With optB88-vdW//r2SCAN+rVV10, we obtain for the reaction O-H* + Ru(C6H6)(chd) → O-Ru(C6H6)(chd·H)* (Ru(C6H6)(chd) = (benzene)(1,3-cyclohexadiene)ruthenium) at a full inhibitor layer of bis(dimethylamino)dimethylsilane (bound by SiMe2(NMe2)2 + H* → SiC4H12N* + C2H7N; 2.1 per nm²), less one molecule per cell, on amorphous SiO2 with 4.1 OH per nm² (1.45 nm² cell) (remark: not checked against measurements; from a constrained structure, not a true saddle; one patch of a glass that a learned potential made; the reference layer relaxed to a lower form; the slab has a lower form) a transition-state energy (relative to the separated reactants) of 0.88 eV, an activation barrier (from the adsorbed state) of 1.98 eV and a shift of the transition-state energy by the inhibitor (inhibited less uninhibited surface, each at its best site) of 1.41 eV.

Calculations on the reaction N-H* + MoO2Cl2 → N-MoO2Cl* + HCl at a full inhibitor layer of acetylacetone (enol) (bound by Hacac + NH2* → C5H7O2* + NH3; 3.4 per nm²), less one molecule per cell, on amorphous Si3N4 with 4.3 NH2 and 4.3 NH per nm² (1.16 nm² cell) with r2SCAN+rVV10 (remark: not checked against measurements; its edge-sharing tetrahedra may be unusually reactive; one patch of a glass that a learned potential made; the slab has a lower form) yield a transition-state energy (relative to the separated reactants) of 0.13 eV, an activation barrier (from the adsorbed state) of 1.16 eV, a reaction energy (from the separated reactants to the adsorbed products) of 0.02 eV and a reaction energy (from the separated reactants to the separated products) of 0.40 eV.